DFT results

| Crystal | Space group | Case | Method | Hole mass (harmonic mean over directions) [m_e] |
|---|---|---|---|---|
| SnGeO4 | P321 | on the lattice of SnSiO4 | PBEsol | 1.890 |